DFT results

According to transition-state theory on r²SCAN+rVV10, bis(ethylcyclopentadienyl)ruthenium adsorbed on a full inhibitor layer of butylphosphonic acid (bound by BuPO3H2 → PC4H10O3* + ½ H2; 5.4 per nm²), less one molecule per cell, on bare Cu(111) (1.48 nm² cell) (remark: not checked against measurements; the reference layer relaxed to a lower form; with estimated vibrations) has a log10 of the molecular desorption rate constant in s⁻¹ at 150 °C of 12.6.
According to rev-vdW-DF2//r²SCAN+rVV10, the reaction MoCl5 → MoCl5* (between the inhibitors) at a full inhibitor layer of butylphosphonic acid (bound by BuPO3H2 → PC4H10O3* + ½ H2; 5.4 per nm²), less one molecule per cell, on clean Co(0001) (slab cell with a surface area of 1.47 nm²) (remark: not checked against measurements; the inhibitors move aside, over an unknown barrier; the top may be a constrained point on the way into the layer) has a ΔE‡ relative to the separated reactants of 0.28 eV.
According to r²SCAN+rVV10, the reaction RuO4 → RuO3* + O* at a full inhibitor layer of 1-hexyne (bound by BuCCH → C6H9* + ½ H2; 6.3 per nm²) on bare Ru(0001) (1.57 nm² cell) (remark: not checked against measurements; other bonds change too) has a ΔE, separated reactants → adsorbed products of -0.44 eV.
According to transition-state theory on optB88-vdW//r²SCAN+rVV10, the reaction N-H* + Ru(C6H6)(chd) → N-Ru(C6H6)(chd·H)* (Ru(C6H6)(chd) = (benzene)(1,3-cyclohexadiene)ruthenium) on β-Si$_{3}$N$_{4}$(0001) with 6.0 OH/nm² and 6.0 NH/nm² (1.50 nm² supercell, gas pressure 10 Pa) (remark: r2SCAN+rVV10 missed its lab check on sticking probabilities; a higher saddle may lie on the way; a lower path may exist; a spin crossing wasn't calculated; other bonds change too; the path runs on past a lower product; the product can fall back, so it assumes a further step that takes 1 s; the saddle may be that of another motion; the slab has a lower form; with estimated vibrations) has a log₁₀ of the net reaction rate per surface site (s⁻¹) at 150 °C, side reactions ignored of -41.7, a log₁₀ of the net reaction rate per surface site (s⁻¹) at 250 °C, side reactions ignored of -36.5, a log₁₀ of the net reaction rate per surface site (s⁻¹) at 350 °C, side reactions ignored of -33.0 and a log₁₀ of the net reaction rate per surface site (s⁻¹) at 450 °C, side reactions ignored of -30.4.
At the optB88-vdW//r²SCAN+rVV10 level, an inhibitor layer of butanethiol (bound by BuSH + OH* → C4H9S* + H2O) on hydroxylated monoclinic HfO2(-111), with 2.3 terminal OH and 2.3 bridging OH per nm² (1.31 nm² cell) (remark: r2SCAN+rVV10 missed its lab check on layers' densities and losses; the full layer is unfavourable at 200 °C and 100 Pa) shows a θ$_{sat}$, until sites run out or further molecules gain over 0.7 eV less than the first of 3.8 molecules per nm².
According to transition-state theory on rev-vdW-DF2//r²SCAN+rVV10, the reaction [C4H9S]* + Ru(tmm)(CO)3 → [C4H9S]Ru(tmm)(CO)2* + CO (Ru(tmm)(CO)3 = tricarbonyl(trimethylenemethane)ruthenium) at a full inhibitor layer of butanethiol (bound by BuSH → C4H9S* + ½ H2; 5.0 per nm²), less one molecule per cell, on (110) face of molybdenum with a half monolayer of atomic oxygen adsorbed in threefold hollow positions (2×1 periodicity) (1.82 nm² supercell, gas pressure 10 Pa) (remark: not checked against measurements; a higher saddle may lie on the way; an unconfirmed saddle; the reference layer relaxed to a lower form; with estimated vibrations) has an Arrhenius activation energy referenced to the adsorbed state at 250 °C of 2.30 eV, a log10 of the rate constant from the adsorbed state in s⁻¹ at 250 °C of -9.7, a log10(k$_{rev}$/s⁻¹) at 250 °C of 9.0 and a base-10 logarithm of the reactive sticking coefficient, 250 °C of -24.6.
According to transition-state theory on r²SCAN+rVV10, the reaction Mo(CO)6 → Mo(CO)5* + CO* at a full inhibitor layer of acetylacetone (enol) (bound by Hacac → C5H7O2* + ½ H2; 3.4 per nm²), less one molecule per cell, on bare TiN(100) surface (1.78 nm² supercell, gas pressure 10 Pa) (remark: not checked against measurements; the product can fall back, so it assumes a further step that takes 1 s; the top may be a constrained point on the way into the layer; with estimated vibrations) has a log₁₀ of the net reaction rate per surface site (s⁻¹) at 150 °C, side reactions ignored of -10.8, a log₁₀ of the net reaction rate per surface site (s⁻¹) at 250 °C, side reactions ignored of -11.7 and a log₁₀ of the net reaction rate per surface site (s⁻¹) at 350 °C, side reactions ignored of -12.4.
According to transition-state theory on rev-vdW-DF2//r²SCAN+rVV10, the reaction O-H* + Ru(C6H6)(chd) → O-Ru(C6H6)(chd·H)* (Ru(C6H6)(chd) = (benzene)(1,3-cyclohexadiene)ruthenium) on amorphous Al$_{2}$O$_{3}$ with 7.2 OH/nm² (1.11 nm² supercell, gas pressure 10 Pa) (remark: this method missed its lab check on sticking probabilities; a lower path may exist; one patch of a glass that a learned potential made; other bonds change too; the slab has a lower form) has a log10(k$_{rev}$/s⁻¹) at 250 °C of 3.3.
At the transition-state theory on optB88-vdW//r²SCAN+rVV10 level, bis(acetylacetonato)dioxomolybdenum adsorbed on a full inhibitor layer of butanethiol (bound by BuSH → C4H9S* + ½ H2; 6.1 per nm²), less one molecule per cell, on bare W(110) (1.48 nm² cell) (remark: not checked against measurements; the reference layer relaxed to a lower form; with estimated vibrations) shows an Arrhenius E$_{a}$ for molecular desorption at 250 °C of 1.03 eV, a log10 of the molecular desorption rate constant in s⁻¹ at 150 °C of 6.3, a log10 of the molecular desorption rate constant in s⁻¹ at 250 °C of 8.7 and a log10 of the molecular desorption rate constant in s⁻¹ at 350 °C of 10.2.
According to transition-state theory on rev-vdW-DF2//r²SCAN+rVV10, the reaction Si-H* + MoO2(acac)2 → Si-(MoO2(acac)2·H)* (MoO2(acac)2 = bis(acetylacetonato)dioxomolybdenum) on Si(100)-(2×1), with one H on each dimer atom (2.36 nm² cell, gas at 10 Pa) (remark: this method missed its lab check on sticking probabilities; a spin crossing wasn't calculated; the path was followed in a higher electronic state) has an Arrhenius activation energy referenced to the adsorbed state at 250 °C of 0.88 eV, a log10 of the rate constant from the adsorbed state in s⁻¹ at 250 °C of 3.3, a log10(k$_{rev}$/s⁻¹) at 250 °C of 0.2 and a base-10 logarithm of the reactive sticking coefficient, 250 °C of -8.6.
According to HSE06-D3(BJ)//r²SCAN+rVV10, the reaction Ru(PhEt)* + H2 → Ru(H2)* + PhEt (with the co-reactant's H-H bond parted) on AlN(0001), with NH2 on three in four of the top Al atoms and NH3 on the rest, carrying the product of Ru(PhEt)(Et-chd) → Ru(PhEt)* + Et-chd (1.00 nm² cell) (remark: not checked against measurements; a higher saddle may lie on the way; a lower path may exist; the polar slab has an unscreened field; the precursor's own reaction is doubtful) has a ΔE‡ relative to the separated reactants of 0.79 eV.
According to transition-state theory on optB88-vdW//r²SCAN+rVV10, the reaction Mo(CO)2(NO)* + H2 → Mo(CO)(NO)(H2)* + CO (with further changes of bonds, with the co-reactant's H-H bond parted) on hydroxylated monoclinic ZrO2(-111), with 4.5 bridging OH per nm², carrying the product of O-H* + Mo(MeCp)(CO)2(NO) → O-Mo(CO)2(NO)* + MeCpH (1.33 nm² cell, gas at 10 Pa) (remark: not checked against measurements; other bonds change too; the reference surface relaxed to a lower form) has a log₁₀ of the net reaction rate per surface site (s⁻¹) at 150 °C, side reactions ignored of -9.2, a log₁₀ of the net reaction rate per surface site (s⁻¹) at 250 °C, side reactions ignored of -6.9, a log₁₀ of the net reaction rate per surface site (s⁻¹) at 350 °C, side reactions ignored of -5.3 and a log₁₀ of the net reaction rate per surface site (s⁻¹) at 450 °C, side reactions ignored of -4.1.
According to transition-state theory on r²SCAN+rVV10, MoOCl4 adsorbed on Si0.5Ge0.5(100)-(2×1), with one H on each dimer atom (1.22 nm² cell) (remark: not checked against measurements; an electron probably moves on adsorption; one random arrangement of the alloy) has an Arrhenius E$_{a}$ for molecular desorption at 250 °C of 0.77 eV, a log10 of the frequency factor for molecular desorption in s⁻¹ at 250 °C of 16.6, a log10 of the molecular desorption rate constant in s⁻¹ at 150 °C of 7.4, a log10 of the molecular desorption rate constant in s⁻¹ at 250 °C of 9.2, a log10 of the molecular desorption rate constant in s⁻¹ at 350 °C of 10.3 and a log10 of the molecular desorption rate constant in s⁻¹ at 450 °C of 11.2.
According to optB88-vdW//r²SCAN+rVV10, the reaction Ru(acac)2(CO)2 → Ru(acac)2(CO)* + CO (Ru(acac)2(CO)2 = bis(acetylacetonato)dicarbonylruthenium) on amorphous TiO$_{2}$ with 4.1 OH/nm² (slab cell with a surface area of 1.46 nm²) (remark: r2SCAN+rVV10 missed its lab check on barriers; a lower, reacted state exists; one patch of a glass that a learned potential made) has a transition-state energy relative to the adsorbed state of 1.54 eV.
According to transition-state theory on optB88-vdW//r²SCAN+rVV10, HfCl4 adsorbed on a full inhibitor layer of phenylphosphonic acid (bound by PhPO3H2 + OH* → PC6H6O3* + H2O; 3.4 per nm²) on amorphous SiO2 with 4.1 OH per nm² (1.45 nm² cell) (remark: not checked against measurements; one patch of a glass that a learned potential made; the slab has a lower form; with estimated vibrations) has an Arrhenius E$_{a}$ for molecular desorption at 250 °C of 1.51 eV, a log10 of the molecular desorption rate constant in s⁻¹ at 150 °C of 0.0, a log10 of the molecular desorption rate constant in s⁻¹ at 250 °C of 3.4 and a log10 of the molecular desorption rate constant in s⁻¹ at 350 °C of 5.8.
According to transition-state theory on optB88-vdW//r²SCAN+rVV10, the reaction O-H* + HfCp2Me2 → O-Hf(C5H5)Me2* + CpH (HfCp2Me2 = bis(cyclopentadienyl)dimethylhafnium) on native oxide of Co metal (wurtzite CoO(0001) model, 5.7 bridging OH groups per nm²) (1.40 nm² supercell, gas pressure 10 Pa) (remark: r2SCAN+rVV10 missed its lab check on sticking probabilities; a lower path may exist; this method nearly closes the oxide's gap; with estimated vibrations) has a log10 of the rate constant from the adsorbed state in s⁻¹ at 250 °C of 3.9.
According to transition-state theory on r²SCAN+rVV10, the reaction [C6H6N]* + MoCl5 → Cl* + [C6H6N]MoCl4 at a full inhibitor layer of aniline (bound by aniline + OH* → C6H6N* + H2O; 3.3 per nm²) on OH-terminated hexagonal La$_{2}$O$_{3}$(0001) at a coverage of 10.0 OH nm⁻² (1.20 nm² supercell, gas pressure 10 Pa) (remark: not checked against measurements; from a constrained structure, not a true saddle; the constraint may raise the top; the slab has a lower form; the surface has many forms, and lower ones may exist; with estimated vibrations) has a base-10 logarithm of the reactive sticking coefficient, 400 °C of -0.9.
At the transition-state theory on rev-vdW-DF2//r²SCAN+rVV10 level, MoO2Cl2 adsorbed on a full inhibitor layer of aniline (bound by aniline → C6H6N* + ½ H2; 4.3 per nm²), less one molecule per cell, on bare NiAl(110) (0.92 nm² cell) (remark: not checked against measurements; with estimated vibrations) shows an Arrhenius E$_{a}$ for molecular desorption at 400 °C of 1.86 eV, a log10 of the molecular desorption rate constant in s⁻¹ at 250 °C of 0.4, a log10 of the molecular desorption rate constant in s⁻¹ at 400 °C of 4.5 and a log10 of the molecular desorption rate constant in s⁻¹ at 550 °C of 7.0.
At the r²SCAN+rVV10 level, the reaction O-H* + Hf(NMe2)4 → O-Hf(NMe2)3* + HNMe2 (Hf(NMe2)4 = tetrakis(dimethylamido)hafnium) at a full inhibitor layer of butanethiol (bound by BuSH + OH* → C4H9S* + H2O; 3.8 per nm²), less one molecule per cell, on non-crystalline RuO$_{2}$ skin on Ru(0001) carrying 3.8 OH groups per nm² (native oxide of ruthenium, modelled) (slab cell with a surface area of 1.57 nm²) (remark: an unconfirmed saddle; one patch of a glass that a learned potential made; the reference layer relaxed to a lower form) shows a Bader charge of the reacting O atom at the transition state of -1.06 e, a Bader charge of the reacting H atom at the transition state of 0.56 e, a Bader charge of the reacting Hf atom at the transition state of 2.41 e and a Bader charge of the reacting N atom at the transition state of -1.27 e.
At the transition-state theory on rev-vdW-DF2//r²SCAN+rVV10 level, bis(ethylcyclopentadienyl)ruthenium adsorbed on a full inhibitor layer of (dimethylamino)trimethylsilane (bound by SiMe3(NMe2) + H* → SiC3H9* + C2H7N; 2.8 per nm²) on hydroxylated (0001) face of hexagonal wurtzite ZnO with OH in bridging positions at 5.6 groups per nm² (1.44 nm² supercell, gas pressure 10 Pa) (remark: not checked against measurements; the polar slab has an unscreened field; with estimated vibrations) shows a log10 of the equilibrium fractional coverage by the intact molecule at 250 °C, ignoring reactions of -10.8.
According to transition-state theory on r²SCAN+rVV10, the reaction Ru(dmbd)(CO)3 → C9H9O3Ru* + H* (by C-H scission; Ru(dmbd)(CO)3 = tricarbonyl(2,3-dimethylbutadiene)ruthenium) on clean NiSi(010) (Pnma setting, b the shortest axis) (1.13 nm² supercell, gas pressure 10 Pa) (remark: this method missed its lab check on sticking probabilities; a lower path may exist; a lower, reacted state exists; assumes that the H is carried off; includes a rearrangement of the surface; the slab has a lower form) has a log₁₀ of the net reaction rate per surface site (s⁻¹) at 150 °C, side reactions ignored of 0.0, a log₁₀ of the net reaction rate per surface site (s⁻¹) at 250 °C, side reactions ignored of 2.8, a log₁₀ of the net reaction rate per surface site (s⁻¹) at 350 °C, side reactions ignored of 3.8 and a log₁₀ of the net reaction rate per surface site (s⁻¹) at 450 °C, side reactions ignored of 3.3.